DFT results

[r²SCAN] Cs5Rb6NaO12 (Pmm2) (remark: doubtful): lattice parameter c = 21.89 Å
[LDA] wurtzite HgS (P63mc), In substituting for Hg, 1 in 18: theoretical energy gap between occupied and unoccupied states = 0.000 eV